With MACE-MPA-0 (machine-learned potential), we obtain for the (111) face of TeS3 [Im-3m, No. 229] (slab thickness = 6.4 Å) a surface energy σ of -0.2 J m⁻².
Calculations on a lead dopant on an indium site (Pb_In) (next to 1 In and 3 Te) in ordered In0.75Ga0.25Te0.5Se0.5 [P3m1, No. 156] (site fraction 1/12) with DFT (LDA) (remark: doubtful: it includes the strain energy of another functional's geometry) yield a substitution energy E_sub of 1.1 eV.
With MACE-MPA-0+D3(BJ) (machine-learned potential), we obtain for a nanosheet of ordered Ge0.5Si0.5P [Cm, No. 8] (2 monolayers) a cleavage energy of 0.5 J m⁻².
With DFT (PBEsol), we obtain for the (010) face of ordered Zr0.5Ti0.5Si2 [Pmmn, No. 59] (slab thickness = 5.4 Å) (remark: doubtful) an electronic density of states near the Fermi level (within about 0.2 eV) of 0.484 states/eV per atom.
With optB88-vdW, we obtain for the (001) face of AuGa [Pnma, No. 62] (slab thickness = 9.7 Å) (remark: doubtful) an electronic density of states near the Fermi level (within about 0.2 eV) of 0.473 states/eV per atom.
With DFT (LDA), we obtain for B1 MgS a conduction-band effective mass of 0.32 m_e.
With LDA (VWN), we obtain for a nanosheet of Sb2Te3 [R-3m, No. 166] (3 monolayers) a calculated Eg^dir of 0.255 eV.
Calculations on In5GaSb3As3 [Cm, No. 8] with PBEsol+D3(BJ) (remark: doubtful: it includes the strain energy of another functional's geometry) yield a heat of formation of -0.1 eV per atom.
With r2SCAN+D3(BJ), we obtain for a (101) film of ZrO2 (about 15 Å thick, with Se for the outermost O) a CBM depth below vacuum of 4.6 eV.
Calculations on a neutral zirconium vacancy (V_Zr) in β-ZrSi [Cmcm, No. 63] (zirconium-rich, 24 atoms/cell) with SevenNet-l3i5 (machine-learned potential) yield a ΔEf of 3.7 eV.
Calculations on the (11-20) surface of ferroelectric LiNbO3 [R3c] (5.2 Å film) with HSE06@PBE yield a calculated energy band gap of 5.3 eV. In experiments on bulk LiNbO3 (R3c), the optical gap is 3.85 eV (single crystal, congruent composition, absorption edge at 322 nm).
Calculations on the (001) face of PtSnS [P213, No. 198] (slab thickness = 6.1 Å) with DFT (PBEsol) yield a ⟨dNN⟩ of 2.387 Å, a film thickness (nucleus to nucleus) of 4.250 Å and a shortest interatomic distance d_min of 2.337 Å.
Calculations on the (001) face of Ni2PdSb4 [C2/m, No. 12] (slab thickness = 10.6 Å) with DFT (PBE) yield an electronic density of states near the Fermi level (within about 0.2 eV) of 0.571 states/eV per atom.
Calculations on szomolnokite (H2FeSO5) [C2/c] with AM05 (remark: not the ground state) yield a maximum local spin moment of 3.569 μ_B.
Calculations on the (110) surface of LaOBiTe2 [P4/nmm] (4.2 Å film) with DFT (r2SCAN) (remark: doubtful: the cells may differ in a second way, such as a distortion that only some of them made, so their differences needn't come from the stated change) yield a surface energy σ of 0.3 J m⁻².
With DFT (PBEsol), we obtain for a neutral scandium vacancy (V_Sc) in ordered Sc0.5In0.5N [P4/mmm, No. 123] (32-atom simulation cell) (remark: doubtful: the moment doesn't fit the electron count, so bands are partly filled on this k-mesh) a net spin magnetisation per cell of 2.198 μ_B and a maximum local spin moment of 0.277 μ_B.